Simulation summary

According to HSE06 (VASP, unrelaxed, k points: 2), the P-doped a-Ti0.62(Si,Ge)0.38/Si0.5Ge0.5 contact (sample 1, dopant on Ge site 4 of the film, next to 4 Ti, 1 Ge and 2 Si) has a segregation energy ΔE_seg vs. bulk of -1.09 eV and a shift in the Schottky barrier for electrons of -0.045 eV.
According to r2SCAN (our DFT code, on VASP's structure), the Ga impurity occupying Si site 3 in layer 2 of an amorphous Ti0.50(Si,Ge)0.50 contact to Si0.5Ge0.5 (2 Ge and 2 Si neighbors, wide sample 6) has a segregation energy ΔE_seg vs. bulk of -0.26 eV and a shift in the Schottky barrier for electrons of 0.182 eV.
According to r2SCAN (our DFT code, on VASP's structure), phosphorus incorporated in the film on the Si site surrounded by 7 Ti and 2 Si atoms (site 23) in wide sample 7 of silicon contacted with amorphous Ti0.50Si0.50 has a segregation energy ΔE_seg vs. bulk of -0.65 eV and a shift in the Schottky barrier for electrons of 0.001 eV.
At the HSE06 (VASP, unrelaxed, k points: 2) level, As for Si in plane 4 (site 1, with 4 Si as neighbours) at a contact of amorphous Co0.50Si0.50 on Si, sample 1 shows a segregation energy ΔE_seg vs. bulk of -0.79 eV and a shift in the Schottky barrier for electrons of -0.690 eV.
According to r2SCAN (VASP, unrelaxed, k points: 2), substitutional S at the Ge site with 7 Ti and 2 Si neighbours (site 6) in the amorphous layer of the a-Ti0.62(Si,Ge)0.38/Si0.5Ge0.5 contact (sample 4) has a segregation energy ΔE_seg vs. bulk of -2.48 eV and a shift in the Schottky barrier for electrons of -0.024 eV.
At the HSE06 + spin-orbit coupling level, As for Si in plane 1 (site 1, with 4 Si as neighbours) at a contact of amorphous Pt0.50Si0.50 on Si, sample 1 shows a segregation energy ΔE_seg vs. bulk of -1.00 eV and a shift in the Schottky barrier for electrons of -0.350 eV.
At the r2SCAN (VASP, relaxed) level, B for Si in plane 3 (site 1, with 4 Si as neighbours) at a contact of amorphous Ni0.50Si0.50 on Si, sample 1 shows a segregation energy ΔE_seg vs. bulk of -0.4 eV, a shift in the Schottky barrier for electrons of 0.396 eV and a volume increase due to the dopant of -9.17 Å3.
At the HSE06 + spin-orbit coupling level, a-Ti0.50Si0.50/Si (contact sample 14, dopant: As_Si, plane 5, site 4, NN: 4 Si) shows a segregation energy ΔE_seg vs. bulk of -0.32 eV and a shift in the Schottky barrier for electrons of -0.702 eV.
According to HSE06 + spin-orbit coupling, a-Ti0.50Si0.50/Si (contact sample 15, dopant: Sb_Si, plane 3, site 4, NN: 4 Si) has a segregation energy ΔE_seg vs. bulk of -0.79 eV and a shift in the Schottky barrier for electrons of -0.521 eV.
According to HSE06 + spin-orbit coupling, a-Ti0.62(Si,Ge)0.38/Si0.5Ge0.5 contact sample #3 with Si-site Sb (plane 1, site #1, neighbors 3 × Ti, 2 × Ge, 1 × Si) has a segregation energy ΔE_seg vs. bulk of -1.48 eV and a shift in the Schottky barrier for electrons of -0.04 eV.
According to HSE06 + spin-orbit coupling, a-Ti0.50Si0.50/Si (contact sample 1, dopant: Al_Si, plane 5, site 2, NN: 4 Si) has a segregation energy ΔE_seg vs. bulk of -0.79 eV and a shift in the Schottky barrier for electrons of 0.869 eV.
According to HSE06 + spin-orbit coupling, a-Ti0.50Si0.50/Si (contact sample 6, dopant: B_Si, plane 3, site 3, NN: 4 Si) has a segregation energy ΔE_seg vs. bulk of -0.76 eV and a shift in the Schottky barrier for electrons of 0.510 eV.
At the HSE06 + spin-orbit coupling level, tin replacing silicon at site 2 (surrounded by 1 Ge and 3 Si) in atomic layer 3 of sample 4 of an amorphous Ti0.33(Si,Ge)0.67 contact on Si0.5Ge0.5 shows a segregation energy ΔE_seg vs. bulk of -0.09 eV and a shift in the Schottky barrier for electrons of 0.037 eV.
At the r2SCAN (our DFT code, on VASP's structure, k points: 4) level, boron replacing silicon at site 1 (surrounded by 2 Ge and 2 Si) in atomic layer 1 of sample 2 of an amorphous Ti0.33(Si,Ge)0.67 contact on Si0.5Ge0.5 shows a segregation energy ΔE_seg vs. bulk of 0.15 eV and a shift in the Schottky barrier for electrons of 0.215 eV.
At the r2SCAN (VASP, unrelaxed, k points: 4, spin orbit: False) level, Sb for Si in plane 3 (site 1, with 4 Si as neighbours) at a contact of amorphous Ni0.50Si0.50 on Si, sample 3 shows a segregation energy ΔE_seg vs. bulk of -0.52 eV and a shift in the Schottky barrier for electrons of -0.890 eV.
At the HSE06 + spin-orbit coupling level, a-Co0.50Si0.50/Si (contact sample 1, dopant: Al_Si, plane 4, site 1, NN: 4 Si) shows a segregation energy ΔE_seg vs. bulk of -0.4 eV and a shift in the Schottky barrier for electrons of 0.440 eV.
At the r2SCAN (our DFT code, unrelaxed) level, Al for Si in plane 2 (site 3, with 4 Si as neighbours) at a contact of amorphous Ni0.50Si0.50 on Si, sample 4 shows a segregation energy ΔE_seg vs. bulk of -0.08 eV and a shift in the Schottky barrier for electrons of 0.202 eV.
At the HSE06 + spin-orbit coupling level, the boron impurity in a cavity of the amorphous Co0.50Si0.50 overlayer at its contact with the silicon substrate (site 1, neighbouring 1 Co and 3 Si, sample 1) shows a segregation energy ΔE_seg vs. bulk of -1.12 eV and a shift in the Schottky barrier for electrons of 0.01 eV.
According to HSE06 + spin-orbit coupling, aluminum replacing silicon at site 1 (surrounded by 1 Ge and 3 Si) in atomic layer 5 of sample 4 of an amorphous Ti0.33(Si,Ge)0.67 contact on Si0.5Ge0.5 has a segregation energy ΔE_seg vs. bulk of -0.37 eV and a shift in the Schottky barrier for electrons of 1.017 eV.
According to r2SCAN (our DFT code, unrelaxed), Si-site C at the junction of amorphous Ti0.50Si0.50 with Si (sample no. 14, layer 2, site no. 4, local environment: 3 Ti, 3 Si) has a segregation energy ΔE_seg vs. bulk of 0.16 eV and a shift in the Schottky barrier for electrons of -0.019 eV.
At the HSE06 (VASP, unrelaxed) level, a-Pt0.50Si0.50/Si (contact sample 1, dopant: P_Si, plane 1, site 1, NN: 4 Si) shows a segregation energy ΔE_seg vs. bulk of -0.73 eV and a shift in the Schottky barrier for electrons of -0.412 eV.
According to r2SCAN (our DFT code, on VASP's structure, k points: 4), a-Ni0.50(Si,Ge)0.50/Si0.5Ge0.5 contact sample #4 with Si-site P (plane 2, site #4, neighbors 1 × Ni, 2 × Ge, 2 × Si) has a segregation energy ΔE_seg vs. bulk of -1.04 eV and a shift in the Schottky barrier for electrons of -0.105 eV.
According to r2SCAN (VASP, relaxed), substitutional As at the Ge site with 8 Ti and 1 Si neighbours (site 7) in the amorphous layer of the a-Ti0.62(Si,Ge)0.38/Si0.5Ge0.5 contact (sample 1) has a segregation energy ΔE_seg vs. bulk of -1.37 eV, a shift in the Schottky barrier for electrons of 0.011 eV and a volume increase due to the dopant of -0.729 Å3.
At the r2SCAN (our DFT code, unrelaxed, spin orbit: False) level, indium incorporated in the film on the Si site surrounded by 4 Ti and 3 Si atoms (site 10) in wide sample 10 of silicon contacted with amorphous Ti0.50Si0.50 shows a segregation energy ΔE_seg vs. bulk of -1.50 eV and a shift in the Schottky barrier for electrons of 0.008 eV.
At the r2SCAN (VASP, relaxed) level, S for Si in plane 2 (site 4, with 1 Co and 4 Si as neighbours) at a contact of amorphous Co0.50Si0.50 on Si, sample 2 shows a segregation energy ΔE_seg vs. bulk of -1.64 eV, a shift in the Schottky barrier for electrons of -0.550 eV and a volume increase due to the dopant of 6.09 Å3.
According to HSE06 + spin-orbit coupling, sample 4 of an amorphous Ti0.33(Si,Ge)0.67 contact on Si0.5Ge0.5 with the C dopant next to 1 Ti at void site 2 of the film has a segregation energy ΔE_seg vs. bulk of -0.75 eV and a shift in the Schottky barrier for electrons of 0.059 eV.
According to HSE06 + spin-orbit coupling, Se for Ge in plane 3 (site 3, with 3 Ge and 1 Si as neighbours) at a contact of amorphous Ti0.62(Si,Ge)0.38 on Si0.5Ge0.5, sample 4 has a segregation energy ΔE_seg vs. bulk of -1.37 eV and a shift in the Schottky barrier for electrons of -0.373 eV.
According to HSE06 + spin-orbit coupling, Ga in a void of the film (site 1, with 2 Ti and 6 Si as neighbours) at a contact of amorphous Ti0.50Si0.50 on Si, wide sample 3 has a segregation energy ΔE_seg vs. bulk of -0.4 eV and a shift in the Schottky barrier for electrons of 0.021 eV.
At the r2SCAN (VASP, unrelaxed) level, a-Ti0.33Si0.67/Si (contact sample 2, dopant: S_Si, plane 1, site 1, NN: 4 Si) shows a segregation energy ΔE_seg vs. bulk of -1.06 eV and a shift in the Schottky barrier for electrons of -0.354 eV.
According to HSE06 + spin-orbit coupling, Si-site B at the junction of amorphous Zr0.50Si0.50 with Si (sample no. 3, layer 1, site no. 2, local environment: 1 Zr, 3 Si) has a segregation energy ΔE_seg vs. bulk of -0.53 eV and a shift in the Schottky barrier for electrons of 0.139 eV.
According to HSE06 + spin-orbit coupling, a-Ti0.50Si0.50/Si (contact sample 20, dopant: Se_Si, plane 1, site 1, NN: 4 Si) has a segregation energy ΔE_seg vs. bulk of -1.15 eV and a shift in the Schottky barrier for electrons of -0.400 eV.
At the HSE06 + spin-orbit coupling level, the B-on-Si substitution with 1 Y and 3 Si neighbours in the film of the a-Y0.33Si0.67-on-Si contact (site 1, sample 4) shows a segregation energy ΔE_seg vs. bulk of -0.72 eV and a shift in the Schottky barrier for electrons of 0.061 eV.